DFT (r2SCAN) predicts that Li3IrPd2 intermetallic (space group P-3m1) has a magnetization M of 0.00 Bohr magnetons per atom.
r2SCAN, for the best-conducting or the mean polarisation gives Mg5HgGa3Al (space group R3m) a lowest plasmon energy (best-conducting or mean polarization) of 12.92 eV.